{"formula": "gas-phase reaction Hf(CH3O)(MeCp)2(CH3) + C6H5OH → Hf(OC6H5)(CH3O)(MeCp)2 + CH4", "case": "second reactant: a molecular model of a phenolic hydroxyl; surface modeled: an oxidised carbon mask, or a resist", "xc": "transition-state theory with Eckart tunneling on PBE0-D3(BJ)//ωB97X-D3(BJ)", "remark": "not checked against measurements", "common logarithm of the high-pressure limiting rate coefficient in cm³ molecule⁻¹ s⁻¹ at 100 °C": -20.3, "common logarithm of the high-pressure limiting rate coefficient in cm³ molecule⁻¹ s⁻¹ at 200 °C": -19.6, "common logarithm of the high-pressure limiting rate coefficient in cm³ molecule⁻¹ s⁻¹ at 300 °C": -19.0, "common logarithm of the high-pressure limiting rate coefficient in cm³ molecule⁻¹ s⁻¹ at 400 °C": -18.6}
{"formula": "bimolecular gas-phase exchange SiHCl3 + SiH2I2 → SiCl3I + SiH3I", "xc": "transition-state theory with Eckart tunneling on r2SCAN-D4//ωB97X-D3(BJ)", "remark": "not checked against measurements", "common logarithm of the high-pressure limiting rate coefficient in cm³ molecule⁻¹ s⁻¹ at 100 °C": -40.6, "common logarithm of the high-pressure limiting rate coefficient in cm³ molecule⁻¹ s⁻¹ at 200 °C": -35.2, "common logarithm of the high-pressure limiting rate coefficient in cm³ molecule⁻¹ s⁻¹ at 300 °C": -31.6, "common logarithm of the high-pressure limiting rate coefficient in cm³ molecule⁻¹ s⁻¹ at 400 °C": -29.0}